{"formula": "alpha-Mg2C3", "case": "Li interstitial", "xc": "a hydrogen-like model (on r2SCAN's band mass)", "remark": "a hydrogen-like estimate", "depth of the donor charge transition level from the CBM [eV]": 0.08, "depth of the defect's deepest level from the nearer band edge [eV]": 0.08}
{"formula": "post-perovskite MgGeO3", "sg": "Cmcm", "case": "interstitial C", "xc": "r2SCAN, against HSE06's band edges", "depth of the donor charge transition level from the CBM [eV]": 1.70, "acceptor ionization energy [eV]": 4.25, "depth of the defect's deepest level from the nearer band edge [eV]": 2.32}